Computed values

rhombohedral FeCo<sub>3</sub>S<sub>8</sub> (#148) / PET-OMat-S (machine-learned potential) / ΔH<sub>f</sub>: -0.40 eV per atom
orthorhombic TaNb<sub>3</sub>P<sub>4</sub> (#25) / GGA-PBEsol (remark: doubtful: it includes the strain energy of another functional's geometry) / ΔH<sub>f</sub>: -1.08 eV per atom
La2AuO4 (I4/mmm) / WC / ΔH<sub>f</sub>: -2.65 eV per atom
trigonal Au<sub>4</sub>CuAgSn<sub>6</sub> (#156) / GGA-PBE (remark: doubtful: it includes the strain energy of another functional's geometry) / ΔH<sub>f</sub>: -0.11 eV per atom
hexagonal FeCo<sub>3</sub> (#187) / MACE-MPA-0 (machine-learned potential) / ΔH<sub>f</sub>: 0.04 eV per atom
monoclinic In<sub>2</sub>NAs (#6) / PET-OMat-S (machine-learned potential) / ΔH<sub>f</sub>: 0.08 eV per atom
rhombohedral Zn<sub>2</sub>SeTe (#166) / r²SCAN / ΔH<sub>f</sub>: -0.35 eV per atom
orthorhombic TaNbC<sub>2</sub> (#51) / SevenNet-l3i5 (machine-learned potential) / ΔH<sub>f</sub>: -0.49 eV per atom
trigonal CdSnSeTe (#156) / GGA-PBE / ΔH<sub>f</sub>: -0.37 eV per atom
trigonal Hg<sub>2</sub>Sb<sub>2</sub>O<sub>5</sub> (#164) / rev-vdW-DF2 / ΔH<sub>f</sub>: -0.71 eV per atom
rhombohedral SnGe<sub>2</sub>Si<sub>7</sub> (#160) / GGA-PBEsol / ΔH<sub>f</sub>: 0.07 eV per atom
monoclinic TiMo<sub>2</sub>NbO<sub>8</sub> (#12) / r²SCAN (remark: not the ground state; doubtful: it includes the strain energy of another functional's geometry) / ΔH<sub>f</sub>: -2.56 eV per atom
monoclinic In<sub>2</sub>GaAlN<sub>4</sub> (#8) / PET-OMat-S (machine-learned potential) / ΔH<sub>f</sub>: -0.41 eV per atom
tetragonal GeBiSbSe<sub>4</sub> (#119) / PET-OMat-S (machine-learned potential) / ΔH<sub>f</sub>: -0.18 eV per atom
cubic PZT 50/50 (#225) / vdW-DF / ΔH<sub>f</sub>: -2.62 eV per atom
trigonal VMoN<sub>2</sub> (#164) / GGA-PBE / ΔH<sub>f</sub>: -0.77 eV per atom